Q: What does PBEsol ΔSCF on r²SCAN+rVV10 geometries give for a surface Rh atom (bonded to 9 Rh, and to C of the adsorbate; 0.1 Å above the adsorbate-free surface's top heavy atom) beside the adsorbed product of the step OMe* → O* + CH3* (earlier: OMe is adsorbed alone) on Rh(111) (clean surface) (at a coverage of 1.01/nm²) (remark: the product may have lower forms)?
A: The core-level Rh 3d5/2 binding energy (from the Fermi level, calibrated to one measured line) is 307.07 eV and the core-level Rh 3d5/2 binding-energy shift (relative to the substrate's own line) is -0.15 eV.